DFT results

1. Li₃Ir₂Pd (space group P6̄m2, hexagonal): PBEsol electrical resistivity due to phonon scattering at 300 K along the least resistive direction, with spin-orbit interaction 6.49 micro-ohm cm, resistivity anisotropy ρ_max/ρ_min with SOC 88.62, electrical resistivity due to phonon scattering at 77 K in the Ziman approximation, with spin-orbit interaction 1.63 micro-ohm cm, phonon-limited temperature coefficient of resistivity α (300 K, SOC included) 0.36 % per K, Drude momentum relaxation time at T = 300 K including spin–orbit interaction 15.9 fs, Drude plasma frequency ωp from PBEsol with SOC 5.64 eV